DFT results

cubic tungsten (Pm-3n, #223), B–vacancy complex, the lowest of the inequivalent W sites by PBEsol on rescaled r2SCAN geometries (remark: not checked against measurements) → log10 of the vacancies per host atom needed to trap half of the B (100 °C) -45.1, log10 of the vacancies per host atom needed to trap half of the B (400 °C) -25.0, log10 of the vacancies per host atom needed to trap half of the B (800 °C) -15.8